Simulation summary

Calculations on LaInSiGe (P3m1) with PBEsol yield a formation energy of -0.5 eV per atom.
With r2SCAN, we obtain for MgTaPt$_2$ (Pmm2) a formation energy of -0.8 eV per atom.
Calculations on TaMoRuPt (Ama2) with PBEsol yield a formation energy of -0.2 eV per atom.
Calculations on CaPt$_2$Zn$_3$ (P6/mmm) with PBEsol yield a formation energy of -0.6 eV per atom.
Calculations on MgAg$_6$Al (P-6m2) with LDA (remark: doubtful: it includes the strain energy of another functional's geometry) yield a formation energy of -0.1 eV per atom.
Calculations on KRhSe$_2$ (R-3m) with LDA yield a formation energy of -0.8 eV per atom.
With TM, we obtain for Zr$_4$PdHg (P4/mmm) a formation energy of -0.3 eV per atom.
With SOGGA, we obtain for NbZr$_2$ (P6/mmm) a formation energy of 0.2 eV per atom.
With r2SCAN, we obtain for GaSbAs$_2$ (R-3m) a formation energy of 0.0 eV per atom.
Calculations on BaZn$_2$AlSn (I4mm) with r²SCAN+SOC yield a formation energy of -0.4 eV per atom.
With PBEsol, we obtain for HfCr$_2$SiC$_4$ (P3m1) a formation energy of 0.2 eV per atom.
With HSE06, we obtain for SrMgO$_2$ (P3$_1$21) a formation energy of -2.7 eV per atom.